When the reaction Hf-N + NH3 → Hf-NH2 + H-N of one molecule with one Hf-N bond in amorphous Hf2Si2O5N2 (at one 2 Å bond picked as typical, with the attacked Hf bonded to 5 O and 1 N, and the leaving N to 2 Si and 1 Hf at angles of 100° and 139° to the bond, with the molecule beside it, before it reacts) is calculated with r2SCAN+rVV10 (remark: a learned potential made the glass; other bonds change too), the Bader charge of the attacked Hf is 2.53 e, the Bader charge of the leaving N is -2.11 e, the Bader charge of the molecule's N is -1.32 e and the Bader charge of the transferred H is 0.49 e.
We ran r2SCAN+rVV10 on the reaction Hf-O + NH3 → Hf-NH2 + H-O of one molecule with one Hf-O bond in amorphous HfSiO4 (at one 2.07 Å bond picked as typical, with the attacked Hf bonded to 6 O, and the leaving O to 1 Si and 2 Hf at angles of 100° and 141° to the bond, at the transition state) (remark: a learned potential made the glass; the attacked bond doesn't fully break) and found that its Bader charge of the attacked Hf is 2.65 e, its Bader charge of the leaving O is -1.42 e, its Bader charge of the molecule's N is -1.35 e and its Bader charge of the transferred H is 0.62 e.
When the reaction Hf-O + H2O → Hf-OH + H-O of one molecule with one Hf-O bond in amorphous HfO2 (at one 1.92 Å bond picked for a low transition state and for a low product, with the attacked Hf bonded to 7 O, and the leaving O to 2 Hf at an angle of 113° to the bond, before the molecule comes) is calculated with r2SCAN+rVV10 (remark: a learned potential made the glass), the Bader charge of the attacked Hf is 2.59 e and the Bader charge of the leaving O is -1.23 e.